DFT results

crystal, space group, observed, method, remark, formation energy from the elements [eV/atom]
Ca2 S3 Zn1, P-3m1, -, r²SCAN, -, -1.8
ScTaNb, P3m1, -, RPA@r2SCAN, doubtful: it includes the strain energy of another functional's geometry, 0.2
Cd2 Cu1 Sc1 Te4, Ama2, -, GGA-PBEsol, -, -0.5
BeZnSnGeP4, Aem2, -, HSE06, -, -0.2
Cu2 O4 Y1, I4_1/a, -, SevenNet-0 (machine-learned potential), -, -1.7
Al2 La1 O6 Ti1, P-3m1, -, MS0, doubtful: it includes the strain energy of another functional's geometry, -3.1
B2 Fe2 Ni1, P4/mbm, -, HSE06, doubtful: it includes the strain energy of another functional's geometry, -0.1
Ag2TiS3, Cc, -, GGA-PBEsol, -, -0.6
ordered Cd0.5Hg1.5PbSiP4, C2, -, rSCAN, doubtful: it includes the strain energy of another functional's geometry, 0.0
Ni2 Ru1 Si4 W2, P3m1, -, HSE06, -, -0.1
Co2 Ge1 Pt1 Si2, P4/mmm, -, LDA, doubtful: it includes the strain energy of another functional's geometry, -0.3
Co1 Ni1 Pd3, Cm, -, MACE-MPA-0 (machine-learned potential), -, 0.0
Fe4 Ni5, I4/mmm, -, r2SCAN+rVV10, -, -0.1
Bi1 Rh6 Sn3 Sr1, P-6m2, -, r2SCAN-L, doubtful: it includes the strain energy of another functional's geometry, -0.4
La1 Sb1, P4/mmm, "La1 Sb1 (NaCl type, Fm-3m): formation enthalpy = -70.8 kcal/mol, or -1.54 eV/atom", optB86b-vdW, -, -1.1
Ag1 Au1 Pd6 Zn4, I4/mmm, -, GGA-PBEsol, -, -0.4
Ag1 Ni3, Pmm2, -, r²SCAN, -, 0.3
Co3 Cr1, Pmmn, -, MS-B86bl, doubtful: it includes the strain energy of another functional's geometry, 0.1
O6 Os1 Sr2 Zn1, C2/m, -, SOGGA, doubtful: it includes the strain energy of another functional's geometry, -1.9
Al3 As3 In3 P2 Sb1, Pmm2, -, PET-OMAD-S (machine-learned potential), -, -0.3
Sr2ZrO2S2, I4/mmm, -, LDA, -, -2.9
Al3 As2 B1 Sb2, Cmm2, -, PET-OMat-S (machine-learned potential), -, 0.0
Ge2 Zr1, P4/nmm, -, rSCAN, -, -0.4
S4 Ta1 V1, P-1, -, r²SCAN, -, -1.0
ordered Ba0.5Ca0.5Mg2P2, Cmme, -, HSE06, -, -0.9
Pt1 Se3 Te1 V1, Cm, -, OFR2, doubtful: it includes the strain energy of another functional's geometry, -0.5
ordered Ba0.5Sr0.5SO4, P-3m1, -, LDA, -, -2.5
Cs1 F6 In1 Sn1, P312, -, HSE06, -, -2.5
ordered ScZn2.5Cd0.5, Amm2, -, GGA-PBEsol, -, -0.3
Li1 O3 Ru1, R-3, -, vdW-DF, doubtful: it includes the strain energy of another functional's geometry, -1.5
Cu2 Ge1 Se4 Sr1, P3_221, -, HSE06, doubtful: it includes the strain energy of another functional's geometry, -0.8
I1 La1 O4 Y2, P4/mmm, -, GGA-PBEsol, -, -3.3